Computed values

* Mg2Si2PAs3 (C2, monoclinic), Se-on-P substitution (Se_P), site fraction 1/4: r2SCAN-L (remark: doubtful: it includes the strain energy of another functional's geometry) substitution energy 0.69 eV